DFT results

## orthorhombic La4Te7 (space group Cmm2), I substitutional on Te (5-fold site), 1 in 21
rev-vdW-DF2 results
density of states within about 0.4 eV of the Fermi level: 0.169 states/eV per atom

## Cu14ZnIn (space group P4/mmm)
r2SCAN-L results
density of states within about 0.4 eV of the Fermi level: 0.295 states/eV per atom

## tetragonal Ti2Pt9Zn (space group P4/mmm), neutral Pt-site vacancy (site 1 of 4), 24-atom cell
AM05 results
density of states within about 0.4 eV of the Fermi level: 0.560 states/eV per atom

## tetragonal Zr3Te2 (space group I4/mmm), I substitutional on Te, 1 in 10
HISS results
density of states within about 0.4 eV of the Fermi level: 0.372 states/eV per atom